Calculated properties

CuCoPd2As2 in P-4m2 by PET-OMat-S (machine-learned potential) (remark: without LO-TO splitting) -> highest zone-center phonon frequency 239 cm⁻¹